First-principles data

| crystal | symmetry | theory | calculated onset energy in excess of the band gap E$_g$ [eV] | absorption threshold for vertical transitions at α = 10 μm⁻¹ [eV] | α at 589 nm (direct transitions only) [per μm] | photovoltaic efficiency limit of a 0.5 μm film from direct optical transitions [%] |
|---|---|---|---|---|---|---|
| MgSb$_2$Se$_4$ | C2/m, No. 12 | r2SCAN+rVV10 shifted to the HSE06 gap | 0.43 | 2.51 | 4.4 | 20.5 |
| K5SnBi3 | P21/c | r2SCAN+rVV10 shifted to the HSE06 gap | 0.20 | 1.26 | 26 | 11.7 |
| BiMgGaS$_4$ | Imma, No. 74 | r2SCAN shifted to the HSE06 gap | 1.39 | 2.50 | 2.1 | 4.0 |
| La$_2$CuScSe$_5$ | Cmc2$_1$, No. 36 | r2SCAN shifted to the HSE06 gap | 0.42 | 2.61 | 6.7 | 20.7 |
| Ce$_2$GeAt$_2$ | P$\bar{3}$m1, No. 164 | r2SCAN+rVV10 shifted to the HSE06 gap | 0.07 | 1.25 | 22 | 20.9 |
| Na$_2$TaNbSe$_4$ | P$\bar{6}$m2, No. 187 | r2SCAN shifted to the HSE06 gap | 0.63 | 1.61 | 38 | 15.7 |
| AgCuSe | Cm, No. 8 | r2SCAN shifted to the HSE06 gap | 0.08 | 2.05 | 14 | 26.6 |
| CsLiSnSe2 | C2/m | r2SCAN+rVV10 shifted to the HSE06 gap | 0.09 | 3.06 | 1.5 | 20.9 |